{"compound": "amorphous InGaZnO4 (cooled at 270 K/ps)", "system": "O atom (bonded to 2 In and 1 Ga; to 2 In, 1 Ga and 1 Zn without the defect; 3.62 Å from the defect) at interstitial H (charge -1; as a hydroxyl; nearest metals Zn at 2.5 Å, Ga at 2.8 Å, In at 2.9 Å, Zn at 3.0 Å and Ga at 3.1 Å)", "method": "LAK on r2SCAN geometries", "remark": "such values missed their lab check; a learned potential made the glass; metals trap two of the electrons, and in HSE06 such forms are almost never as stable as charge +1; includes a lasting rearrangement of the glass", "nuclear quadrupole coupling constant C_Q of ¹⁷O [MHz]": -1.74}